Simulation summary

* CsK5H4F2 (space group C2/m): PBEsol static relative permittivity 8.4